Pt7Al in Fm-3m was studied in DFT-PBEsol, where its DOS within ~0.4 eV of EF equals 0.974 states/eV per atom.
Neutral Ir on the Fe site (Ir(Fe)) (next to 4 Fe and 4 Ir) in Fe3Ir in P4/mmm (supercell of 32 atoms) was studied in MVS, where its DOS within ~0.4 eV of EF equals 0.428 states/eV per atom, its spin polarization around the Fermi energy equals -39.20 %, its total spin moment ms of the cell equals 75.95 μ_B and its largest local spin magnetic moment μ_spin equals 3.062 μ_B.